{"formula": "amorphous mixed oxide of indium, gallium and zinc in the atomic proportions 1:4:1", "case": "O atom (bonded to 2 Ga and 1 Zn; 3.53 Å from the defect) at an O vacancy holding two H (charge +2; as one H on metal and a hydroxyl; the missing O was bonded to 3 Ga and 1 Zn; nearest metals Ga at 1.8 Å, Ga at 2.0 Å, Ga at 2.4 Å, Zn at 2.7 Å and Ga at 3.5 Å)", "xc": "HSE06 on r²SCAN geometries", "remark": "such values missed their lab check; a learned potential made the glass", "C_Q(¹⁷O) [MHz]": 6.42}
{"formula": "amorphous In-Ga-Zn oxide (In:Ga:Zn = 4:1:1)", "case": "O atom (bonded to 2 In and 1 Ga; 1.58 Å from the defect) at interstitial H (charge -1; as a hydroxyl; nearest metals Ga at 2.5 Å, Ga at 2.5 Å, In at 2.6 Å, In at 2.7 Å and In at 2.8 Å)", "xc": "r2SCAN", "remark": "such values missed their lab check; a learned potential made the glass; the structure isn't a minimum in HSE06; metals trap two of the electrons, and in HSE06 such forms are almost never as stable as charge +1", "C_Q(¹⁷O) [MHz]": -3.98, "quadrupolar asymmetry": 0.69}
{"formula": "amorphous mixed oxide of indium, gallium and zinc in the atomic proportions 10:1:1", "case": "O atom (bonded to 4 In; 2.99 Å from the defect) at an O vacancy (charge 0; the missing O was bonded to 4 In; nearest metals In at 1.8 Å, In at 2.0 Å, In at 2.4 Å, In at 2.7 Å and In at 3.9 Å)", "xc": "LAK on r²SCAN geometries", "remark": "such values missed their lab check; a learned potential made the glass", "C_Q(¹⁷O) [MHz]": 1.57}
{"formula": "amorphous-phase Ga2O3", "case": "O atom (bonded to 3 Ga; 1.94 Å from the defect) at an O vacancy (charge 0; the missing O was bonded to 3 Ga; nearest metals Ga at 2.1 Å, Ga at 2.1 Å, Ga at 2.3 Å, Ga at 3.0 Å and Ga at 3.2 Å)", "xc": "r2SCAN", "remark": "such values missed their lab check; a learned potential made the glass", "C_Q(¹⁷O) [MHz]": 5.68, "quadrupolar asymmetry": 0.55}
{"formula": "amorphous In-Ga oxide (In:Ga = 2:1)", "case": "O atom (bonded to 3 In and 1 Ga; 2.55 Å from the defect) at interstitial H (charge +1; as a hydroxyl; nearest metals In at 2.5 Å, In at 2.5 Å, In at 2.8 Å, In at 3.0 Å and In at 3.1 Å)", "xc": "r2SCAN", "remark": "such values missed their lab check; a learned potential made the glass", "C_Q(¹⁷O) [MHz]": 3.26, "quadrupolar asymmetry": 0.22}
{"formula": "amorphous In-Ga-Zn oxide (In:Ga:Zn = 1:3:6)", "case": "O atom (bonded to 1 In, 1 Ga and 1 Zn; 3.79 Å from the defect) at interstitial H (charge -1; as H on metal; nearest metals Zn at 1.7 Å, Zn at 1.7 Å, Zn at 3.1 Å, Zn at 3.1 Å and Zn at 3.3 Å)", "xc": "LAK on r²SCAN geometries", "remark": "such values missed their lab check; a learned potential made the glass; usually not the lowest form at this charge", "C_Q(¹⁷O) [MHz]": 4.94}
{"formula": "amorphous mixed oxide of indium, gallium and zinc in the atomic proportions 2:1:3", "case": "O atom (bonded to 3 In; to 3 In and 1 Zn without the defect; 2.41 Å from the defect) at an O vacancy with one H 3.6 Å away (charge -1; as H on metal; the missing O was bonded to 1 In, 2 Ga and 1 Zn; the metals nearest to the vacant site are Ga at 1.3 Å, In at 1.7 Å, Zn at 2.7 Å, Ga at 3.1 Å and Zn at 3.3 Å)", "xc": "r2SCAN", "remark": "such values missed their lab check; a learned potential made the glass; metals trap two of the electrons, and in HSE06 such forms are almost never as stable as charge +1; the sign means little, as η is near 1", "C_Q(¹⁷O) [MHz]": -3.99, "quadrupolar asymmetry": 0.99}
{"formula": "amorphous mixed oxide of indium, gallium and zinc in the atomic proportions 1:2:1", "case": "O atom (bonded to 1 In and 2 Ga; 2.96 Å from the defect) at an O vacancy holding one H (charge +1; as H on metal; the missing O was bonded to 1 In and 2 Ga; nearest metals Ga at 1.7 Å, In at 2.7 Å, Ga at 2.9 Å, Ga at 3.0 Å and Zn at 3.1 Å)", "xc": "HSE06 on r²SCAN geometries", "remark": "such values missed their lab check; a learned potential made the glass", "C_Q(¹⁷O) [MHz]": 5.98}
{"formula": "amorphous-phase In2O3", "case": "O atom (bonded to 5 In at 2.16 to 2.53 Å), pristine structure from quench run 5", "xc": "HSE06 on r²SCAN geometries", "remark": "such values missed their lab check; a learned potential made the glass", "C_Q(¹⁷O) [MHz]": -1.59}
{"formula": "amorphous ternary oxide containing indium and gallium in a mole ratio of 3 to 1", "case": "O atom (bonded to 2 In and 1 Ga; 3.26 Å from the defect) at an O vacancy (charge +2; the missing O was bonded to 2 In and 1 Ga; nearest metals Ga at 2.0 Å, In at 2.5 Å, In at 3.0 Å, In at 3.2 Å and Ga at 3.4 Å)", "xc": "HSE06 on r²SCAN geometries", "remark": "such values missed their lab check; a learned potential made the glass; includes a lasting rearrangement of the glass", "C_Q(¹⁷O) [MHz]": 5.58}
{"formula": "amorphous mixed oxide of indium, gallium and zinc in the atomic proportions 2:3:1", "case": "O atom (bonded to 1 In and 2 Ga; 2.81 Å from the defect) at an O vacancy holding one H (charge +1; as H on metal; the missing O was bonded to 1 In, 2 Ga and 1 Zn; nearest metals Ga at 2.0 Å, Zn at 2.1 Å, In at 2.3 Å, Ga at 2.4 Å and Ga at 3.4 Å)", "xc": "LAK on r²SCAN geometries", "remark": "such values missed their lab check; a learned potential made the glass; includes a lasting rearrangement of the glass", "C_Q(¹⁷O) [MHz]": 5.25}
{"formula": "amorphous mixed oxide of indium, gallium and zinc in the atomic proportions 1:3:2", "case": "O atom (bonded to 2 In and 2 Ga; 2.14 Å from the defect) at an O vacancy (charge +2; the missing O was bonded to 1 In, 1 Ga and 2 Zn; nearest metals Ga at 1.9 Å, Zn at 2.3 Å, Zn at 2.3 Å, In at 2.8 Å and Zn at 3.4 Å)", "xc": "HSE06 on r²SCAN geometries", "remark": "such values missed their lab check; a learned potential made the glass", "C_Q(¹⁷O) [MHz]": -2.55}
{"formula": "amorphous mixed oxide of indium, gallium and zinc in the atomic proportions 3:2:1", "case": "O atom (bonded to 2 In and 2 Ga at 1.90 to 2.41 Å), pristine structure from quench run 3", "xc": "HSE06 on r²SCAN geometries", "remark": "such values missed their lab check; a learned potential made the glass", "C_Q(¹⁷O) [MHz]": -4.14}
{"formula": "a-InGaZnO4 at a low density of 5.53 g/cm³", "case": "O atom (bonded to 1 In and 2 Ga; 2.53 Å from the defect) at an O vacancy (charge 0; the missing O was bonded to 2 In and 2 Ga; nearest metals Ga at 1.8 Å, In at 1.9 Å, Ga at 2.4 Å, In at 2.6 Å and Ga at 3.4 Å)", "xc": "HSE06 on r²SCAN geometries", "remark": "such values missed their lab check; a learned potential made the glass", "C_Q(¹⁷O) [MHz]": 4.56}
{"formula": "amorphous In-Zn oxide (In:Zn = 1:1)", "case": "O atom (bonded to 4 In; 3.75 Å from the defect) at an O vacancy (charge 0; the missing O was bonded to 2 In and 2 Zn; nearest metals Zn at 1.7 Å, In at 1.8 Å, In at 2.1 Å, Zn at 2.3 Å and Zn at 3.0 Å)", "xc": "HSE06 on r²SCAN geometries", "remark": "such values missed their lab check; a learned potential made the glass", "C_Q(¹⁷O) [MHz]": 2.08}
{"formula": "amorphous mixed oxide of indium, gallium and zinc in the atomic proportions 3:1:1", "case": "O atom (bonded to 3 In and 1 Zn at 1.96 to 2.18 Å), pristine structure from quench run 7", "xc": "r2SCAN", "remark": "such values missed their lab check; a learned potential made the glass", "C_Q(¹⁷O) [MHz]": 1.44, "quadrupolar asymmetry": 0.88}
{"formula": "amorphous ternary oxide containing indium and zinc in a mole ratio of 5 to 1", "case": "O atom (bonded to 2 In and 2 Zn at 1.94 to 2.20 Å), pristine structure from quench run 5", "xc": "HSE06 on r²SCAN geometries", "remark": "such values missed their lab check; a learned potential made the glass; the sign means little, as η is near 1", "C_Q(¹⁷O) [MHz]": -1.19}
{"formula": "amorphous ternary oxide containing gallium and zinc in a mole ratio of 1 to 5", "case": "O atom (bonded to 3 Zn; to 4 Zn without the defect; 3.64 Å from the defect) at interstitial H (charge -1; as a hydroxyl; nearest metals Zn at 2.5 Å, Zn at 2.5 Å, Zn at 2.6 Å, Zn at 2.6 Å and Zn at 2.9 Å)", "xc": "LAK on r²SCAN geometries", "remark": "such values missed their lab check; a learned potential made the glass; it may ionize in a larger cell; metals trap two of the electrons, and in HSE06 such forms are almost never as stable as charge +1; includes a lasting rearrangement of the glass", "C_Q(¹⁷O) [MHz]": 2.95}
{"formula": "amorphous ternary oxide containing indium and zinc in a mole ratio of 1 to 3", "case": "O atom (bonded to 2 In and 2 Zn; 3.27 Å from the defect) at interstitial H (charge -1; as a hydroxyl; nearest metals Zn at 2.3 Å, Zn at 2.4 Å, Zn at 2.5 Å, Zn at 2.5 Å and Zn at 2.5 Å)", "xc": "LAK on r²SCAN geometries", "remark": "such values missed their lab check; a learned potential made the glass; it may ionize in a larger cell; metals trap two of the electrons, and in HSE06 such forms are almost never as stable as charge +1", "C_Q(¹⁷O) [MHz]": 1.99}
{"formula": "amorphous ternary oxide containing indium and zinc in a mole ratio of 2 to 1", "case": "O atom (bonded to 3 In and 1 Zn; 2.93 Å from the defect) at interstitial H (charge -1; as H on metal; nearest metals Zn at 1.9 Å, In at 2.0 Å, Zn at 2.1 Å, Zn at 2.8 Å and In at 3.3 Å)", "xc": "r2SCAN", "remark": "such values missed their lab check; a learned potential made the glass; usually not the lowest form at this charge", "C_Q(¹⁷O) [MHz]": -2.16, "quadrupolar asymmetry": 0.76}
{"formula": "amorphous ternary oxide containing gallium and zinc in a mole ratio of 1 to 2", "case": "O atom (bonded to 1 Ga and 3 Zn; 2.86 Å from the defect) at an O vacancy (charge 0; the missing O was bonded to 1 Ga and 2 Zn; nearest metals Ga at 1.5 Å, Zn at 1.5 Å, Zn at 1.9 Å, Ga at 3.0 Å and Zn at 3.3 Å)", "xc": "r2SCAN", "remark": "such values missed their lab check; a learned potential made the glass", "C_Q(¹⁷O) [MHz]": -2.07, "quadrupolar asymmetry": 0.79}
{"formula": "amorphous ternary oxide containing indium and gallium in a mole ratio of 1 to 2", "case": "O atom (bonded to 1 In and 2 Ga; 3.83 Å from the defect) at interstitial H (charge -1; as a hydroxyl; nearest metals Ga at 2.5 Å, Ga at 2.6 Å, In at 2.6 Å, Ga at 2.8 Å and In at 2.8 Å)", "xc": "r2SCAN", "remark": "such values missed their lab check; a learned potential made the glass; metals trap two of the electrons, and in HSE06 such forms are almost never as stable as charge +1; includes a lasting rearrangement of the glass", "C_Q(¹⁷O) [MHz]": 5.37, "quadrupolar asymmetry": 0.15}
{"formula": "amorphous In-Ga oxide (In:Ga = 1:1)", "case": "O atom (bonded to 3 In and 1 Ga; 3.33 Å from the defect) at an O vacancy holding two H (charge +2; as one H on metal and a hydroxyl; the missing O was bonded to 3 Ga; nearest metals Ga at 1.9 Å, Ga at 2.0 Å, Ga at 2.4 Å, In at 3.3 Å and Ga at 3.3 Å)", "xc": "LAK on r²SCAN geometries", "remark": "such values missed their lab check; a learned potential made the glass", "C_Q(¹⁷O) [MHz]": -2.41}
{"formula": "amorphous mixed oxide of indium, gallium and zinc in the atomic proportions 2:1:2", "case": "O atom (bonded to 1 Ga and 2 Zn; 2.87 Å from the defect) at two interstitial H from a split H2 (charge 0; as one H on metal and a hydroxyl; the metals nearest to either H are Zn at 1.6 Å, In at 2.7 Å, In at 2.8 Å, Zn at 2.8 Å and In at 3.1 Å)", "xc": "r2SCAN", "remark": "such values missed their lab check; a learned potential made the glass", "C_Q(¹⁷O) [MHz]": 4.60, "quadrupolar asymmetry": 0.35}
{"formula": "amorphous In-Ga-Zn oxide (In:Ga:Zn = 5:1:3)", "case": "O atom (bonded to 1 In, 1 Ga and 1 Zn; 3.01 Å from the defect) at an O vacancy holding one H (charge -1; as H on metal; the missing O was bonded to 4 In; nearest metals In at 1.8 Å, In at 1.9 Å, In at 2.1 Å, In at 2.8 Å and Ga at 3.7 Å)", "xc": "LAK on r²SCAN geometries", "remark": "such values missed their lab check; a learned potential made the glass; it may ionize in a larger cell; metals trap two of the electrons, and in HSE06 such forms are almost never as stable as charge +1", "C_Q(¹⁷O) [MHz]": -4.94}
{"formula": "amorphous mixed oxide of indium, gallium and zinc in the atomic proportions 5:1:6", "case": "O atom (bonded to 2 In and 1 Zn at 1.82 to 2.10 Å), pristine structure from quench run 5", "xc": "r2SCAN", "remark": "such values missed their lab check; a learned potential made the glass", "C_Q(¹⁷O) [MHz]": 4.00, "quadrupolar asymmetry": 0.79}
{"formula": "amorphous ternary oxide containing indium and zinc in a mole ratio of 1 to 5", "case": "O atom (bonded to 2 In and 2 Zn; 2.68 Å from the defect) at an O vacancy holding two H (charge 0; as two H on metals; the missing O was bonded to 2 In and 2 Zn; nearest metals Zn at 1.9 Å, In at 2.2 Å, In at 2.5 Å, Zn at 2.7 Å and Zn at 3.6 Å)", "xc": "HSE06 on r²SCAN geometries", "remark": "such values missed their lab check; a learned potential made the glass", "C_Q(¹⁷O) [MHz]": 3.43}
{"formula": "amorphous ternary oxide containing indium and gallium in a mole ratio of 1 to 5", "case": "O atom (bonded to 4 Ga at 1.93 to 2.17 Å), pristine structure from quench run 8", "xc": "HSE06 on r²SCAN geometries", "remark": "such values missed their lab check; a learned potential made the glass", "C_Q(¹⁷O) [MHz]": -2.91}
{"formula": "amorphous In-Zn oxide (In:Zn = 1:2)", "case": "O atom (bonded to 2 In and 2 Zn at 1.98 to 2.24 Å), defect-free, quenched sample 7", "xc": "r2SCAN", "remark": "such values missed their lab check; a learned potential made the glass", "C_Q(¹⁷O) [MHz]": -3.04, "quadrupolar asymmetry": 0.68}
{"formula": "amorphous ternary oxide containing gallium and zinc in a mole ratio of 2 to 1", "case": "O atom (bonded to 2 Ga and 1 Zn; 2.55 Å from the defect) at an O vacancy (charge 0; the missing O was bonded to 2 Ga and 1 Zn; nearest metals Ga at 1.5 Å, Ga at 1.5 Å, Zn at 2.3 Å, Ga at 2.9 Å and Ga at 3.3 Å)", "xc": "LAK on r²SCAN geometries", "remark": "such values missed their lab check; a learned potential made the glass", "C_Q(¹⁷O) [MHz]": 4.74}